With r2SCAN+D3(BJ), we obtain for cubic GaTaO$_{4}$ (F$\bar{4}$3m, #216) (in the GaVO$_{4}$ lattice) an ε(0) of 4.